1. clean W(110) surface, tetrakis(dimethylamido)hafnium adsorbed on a full inhibitor layer of methanethiol (bound by MeSH → CH3S* + ½ H2; 8.1 per nm²), less one molecule per cell,, 1.48 nm² cell: r2SCAN+rVV10 (remark: the reference layer relaxed to a lower form) shortest distance from the molecule's H to an inhibitor's H 2.00 Å, height of the precursor's Hf above the undisturbed layer's top heavy atom 3.7 Å, net Bader charge of the adsorbed molecule 0.00 e